atomic O adsorbed on fluorinated MgO(111), with 13.1 bridging F per nm² (coverage 1.09 per nm²) was studied in ωB97M-V//r2SCAN+rVV10 (remark: not checked against measurements; a bond of the surface opens), where its adsorption energy (negative if bound) equals -0.45 eV and its E_ad referenced to 0.5 O2 equals 2.23 eV. Within HSE06 ΔSCF on r2SCAN+rVV10 geometries, an In atom (in C2H6In; bonded to 2 C, and to 2 O of the surface) of the adsorbed product of the step O-H* + InMe3 → O-InMe2* + CH4 on hydroxylated alpha-phase Al2O3 (0001) with 15.3 × 10¹⁴ bridging OH groups per cm² (coverage 0.73 per nm²) (remark: not checked against measurements; the product may have lower forms) is found to have an indium 3d5/2 core-electron binding energy relative to that of In bonded to 3 C in an isolated In(CH₃)₃ molecule of -1.68 eV.